WTiC2 (space group P-4m2)
functional: DFT-PBEsol
volume: 12.7 Å³/atom